Calculated properties

We ran r²SCAN on the (110) surface of Ba2Bi2S5 (C2/m) (9.7 Å film) and found that its electron affinity (EA) is 2.3 eV. We ran SCAN+rVV10 on a sheet of PtHf4S10 (C2/m) (N = 2 layers) and found that its electron affinity (EA) is 5.0 eV. When the (11-20) surface of KAsSeO6 (P312) (t_film = 4.8 Å) is calculated with HSE12s, the electron affinity (EA) is 3.1 eV. We ran r2SCAN+D3(BJ) on a sheet of Sn4TiSe10 (C2/m) (layer number N = 1) and found that its electron affinity (EA) is 5.7 eV. We ran r2SCAN+rVV10 on a sheet of TlAuBr4 (C2/m) (N = 4 layers) and found that its electron affinity (EA) is 6.0 eV. When the (001) surface of AgLuTe2 (P-42_1m) (t_film = 9.2 Å) is calculated with AM05, the electron affinity (EA) is 3.5 eV. We ran rVV10 on a sheet of Zr2Se3Te (Cc) (1 layer) and found that its electron affinity (EA) is 5.1 eV. When the (110) surface of ordered In0.5Ga0.5Bi (I-42d) (t_film = 6.9 Å) is calculated with LDA, the electron affinity (EA) is 4.3 eV.